crystal & symmetry & system & theory & result \\
\hline
La$_{9}$C$_{56}$ & #12 & - & a learned potential, on slabs that it relaxed and DFT didn't & area-weighted surface energy of the Wulff shape (MLIP-relaxed slabs, no DFT relaxation) 0.88 J/m2; Wulff area fraction of the main facet family from slabs relaxed with a machine-learning potential but not with DFT 66 %; Wulff shape flatness (MLIP-relaxed slabs, no DFT relaxation) 5.57; equilibrium crystal shape (ECS) elongation from MLFF-relaxed slabs without DFT relaxation 1.03; Wulff shape sphericity (MLIP-relaxed slabs, no DFT relaxation) 0.59 \\
La2NSe & P4/nmm & (101) surface & DFT-r2SCAN & E$_{vac}$ − E$_{F}$ 2.8 eV \\
CaZrSb & I4/mmm & - & r²SCAN+rVV10 & ΔH$_{f}$ -0.9 eV per atom \\
AlCrTi2Ta2O12 & Cmmm & (100) surface, slab: large & the study of adsorption in HSE06+D4 (starting from r²SCAN's structures) & adsorption energy E$_{ads}$ of OH calculated using HSE06 with the D4 dispersion correction 1.05 eV \\
MgMnN2 & I-42d & - & DFT-r2SCAN & magnetic moment 0.0 μB per atom \\
Cu3Ga2IrO6 & P63/mcm & - & DFT-HSE06 & calculated E$_{g}$^dir 2.53 eV \\
Ba$_{3}$SiO & #167 & (11$\bar{2}$0) face & r²SCAN+rVV10 & surface energy per unit area 0.6 J/m2 \\
Cs$_{3}$Ir$_{8}$O$_{16}$ & #12 & - & DFT-r2SCAN & volume 17 Å^3/atom \\
stishovite (SiO$_{2}$) & - & - & DFT-r2SCAN & hole self-trapping energy 0.03 eV; depth of the hole polaron level 0.91 eV \\
TlMg$_{3}$Zn$_{8}$Te$_{12}$ & #1 & - & HSEsol & volume 30 Å^3/atom \\
Ta$_{4}$FeSiB$_{2}$ & #140 & (102) face & DFT-r2SCAN & E$_{vac}$ − E$_{F}$ 4.2 eV \\
Fe$_{3}$Pd & #129 & - & DFT-r2SCAN & density ρ 8.96 g/cc; energy above the convex hull of competing phases -9 meV per atom; E$_{coh}$ 4.59 eV per atom; DOS at the Fermi level 0.57 per eV per atom \\
Zr$_{3}$Ni$_{3}$InSb$_{2}$ & #44 & - & DFT (LDA) & magnetic moment 0.0 μB per atom \\
Rb$_{2}$MgIn$_{7}$ & #115 & - & r²SCAN+rVV10 & shear elastic modulus 18 GPa; elastic modulus 45 GPa \\
AgAl3P2S2 & Pmc21 & - & DFT-HSE06 & calculated E$_{g}$^dir 3.06 eV \\
Ca$_{5}$Pd$_{24}$Ag$_{3}$ & #35 & - & DFT-r2SCAN & bulk modulus 126 GPa \\